Calculated properties

r2SCAN+rVV10 predicts that CsRb$_{2}$Sb$_{2}$Cl$_{9}$ in No. 164 has a formation energy of -1.7 eV/atom.
r2SCAN+U gives Ca$_{2}$FePtO$_{6}$ in No. 14 an elastic constant (C11) of 251 GPa, an elastic constant (C12) of 140 GPa, an elastic constant (C13) of 115 GPa, an elastic constant (C22) of 271 GPa, an elastic constant (C23) of 121 GPa and an elastic constant (C33) of 282 GPa.
DFT (r2SCAN) predicts that Mg12Zn6Ga in R-3 has a states at the Fermi level of 0.34 per eV per atom.
DFT (r2SCAN) predicts that OsPS in No. 14 has an elastic constant (C11) of 413 GPa, an elastic constant (C12) of 84.1 GPa, an elastic constant (C13) of 93.1 GPa, an elastic constant (C22) of 502 GPa, an elastic constant (C23) of 78.9 GPa and an elastic constant (C33) of 431 GPa.
DFT (r2SCAN) gives Mn$_{3}$Zn$_{10}$ in No. 42 a nearest neighbours (Mn–Zn) of 2.55 Å, a nearest neighbours (Zn–Zn) of 2.55 Å and a nearest neighbours (Mn–Mn) of 2.64 Å.
DFT (r2SCAN) gives Ag$_{4}$Zn$_{8}$In in No. 25 a reflectance (450 nm) of 72 %, a reflectance (550 nm) of 70 %, a reflectance (633 nm) of 71 % and a reflectance (650 nm) of 72 %.
r2SCAN+rVV10 gives TlPbDyBr$_{6}$ in No. 163 a distance to the next valence band of 0.07 eV.
DFT (r2SCAN) gives the 193Ir Mössbauer spectrum of La$_{2}$IrPdGe$_{4}$ in No. 38 an isomer shift against Ir metal (Ir) of 0.27 mm/s.